Ba2Mg6Si2Ge (space group Cm)
functional: PET-OMat-S (machine-learned potential)
compression modulus: 40 GPa

Mn-Au-Ga compound MnAu2Ga (space group Pmmm)
functional: DFT (PBEsol)
formation energy: -0.07 eV per atom

lead hafnium niobium oxide (Pb2HfNbO6) (space group P4/mmm), 33% unlike-species pairs, P4/mmm ordering
functional: r²SCAN+SOC
density of states within about 0.4 eV of the Fermi energy: 0.400 states/eV per atom

yttrium indium nitride (YIn3N4) (space group Pm-3m), at the lattice parameters of ScIn3N4
functional: DFT (PBEsol)
Hill-averaged shear modulus G_H: 125.9 GPa
E_VRH: 319.0 GPa
C11: 402.0 GPa
C12: 141.4 GPa
C44: 123.0 GPa
ν (Hill average): 0.267

ordered Mg2SnS0.5Te2.5 (space group P3m1)
functional: PET-MAD-S 1.6 (machine-learned potential)
formation energy: -0.78 eV per atom

SiN2 (space group Pa-3), +2.4% biaxial strain in the (001) plane, other dimensions held
functional: GFN1-xTB (tight binding)
remark: doubtful
hole effective mass (harmonic mean over directions): 1.201 m_e

NaClF (space group I4/mmm), biaxial ε_∥ = -1.6%, (110) plane
functional: HSE06 hybrid DFT
strain-induced change in total energy: 1.649 meV/atom
average in-plane stress (tensile positive): -0.743 GPa

ordered Mg0.125Cd0.5Zn0.375S (space group P3m1), uniaxial strain ∥ [0001]: -0.8%
functional: HSE06 hybrid DFT
calculated direct band gap: 2.422 eV

FeGa3 (space group P42/mnm), +4.5% shear strain between [100] and [001]
functional: r2SCAN meta-GGA
avg. NN distance r_NN: 2.352 Å
minimum distance from Ga to its nearest neighbors: 2.332 Å
first-shell Ga bond distance (max.): 2.526 Å

Ni5GeSi (space group P4/mmm)
functional: PET-OMat-S (machine-learned potential)
formation energy: -0.33 eV per atom

Sr2Sb2O7 (strontium pyroantimonate) (space group C2/m)
functional: r2SCAN meta-GGA
volume per atom: 18.0 Å³ per atom

HfV3Pb2C2 (space group P3m1)
functional: BLYP
density of states within about 0.2 eV of the Fermi energy: 0.585 states/eV per atom

Ti-Au-Al compound TiAuAl (space group P63/mmc)
functional: PBEsol+DMFT
maximum long-time d-shell magnetic moment in the paramagnetic phase: 0.436 μ_B
maximum instantaneous local moment of a d shell: 1.712 μ_B
m*/m_band: 1.350

Sn3PtS7Te (space group R3m)
functional: HLE17
remark: doubtful
electron effective mass m*: 0.59 m_e

Fe-Ni compound Fe3Ni5 (space group R-3m), biaxial ε_∥ = +1.6%, (0001) plane
functional: r2SCAN meta-GGA
volume per atom: 11.3 Å³ per atom

InAl5P3Sb3 (space group P3m1)
functional: r2SCAN meta-GGA
formation energy: -0.35 eV per atom

CaMn2Sn2 (space group I4/mmm)
functional: PET-OMat-S (machine-learned potential)
remark: not the ground state; doubtful: it relaxed to a cell whose proportions differ from the given one's by over 8%
volume per atom: 23.3 Å³ per atom

Pt-Ni compound Pt4Ni5 (space group I4/mmm), biaxial ε_∥ = -0.8%, (001) plane
functional: DFT (PBEsol)
unit-cell parameter a: 7.742 Å
c: 3.752 Å
crystallographic density D_x: 15.86 g cm⁻³
avg. NN distance r_NN: 2.492 Å
minimum distance from Pt to its nearest neighbors: 2.481 Å
first-shell Pt bond distance (max.): 2.781 Å

cesium scandium silver fluoride (Cs2ScAgF6) (space group Fm-3m)
functional: BEEF-vdW
calculated band gap: 4.03 eV

ScHfP2 (space group R-3m)
functional: DFT (PBEsol)
compression modulus: 128 GPa

ScSiS3 (space group P-31m)
functional: PET-OMAD-S+D3(BJ) (machine-learned potential)
C44: 11.48 GPa
ν (Hill average): 0.246

C4H12Br4FeP (space group F-43m), under 2 GPa
functional: HISS
net magnetic moment μ: 0.23 μB/atom

Ti-Ru-Ga compound Ti3Ru2Ga3 (space group P-62m)
functional: MACE-MPA-0 (machine-learned potential)
volume per atom: 15.5 Å³ per atom

AmO2 (space group I41/amd)
functional: r2SCAN meta-GGA
largest on-site spin moment: 5.370 μ_B
total energy relative to the CaF₂-type structure: 223.6 meV/atom